Simulation summary

According to r2SCAN, Cu₂CdGeS₂Se₂ in C2, #5 has an average volume per atom of 21.4 Å³ per atom.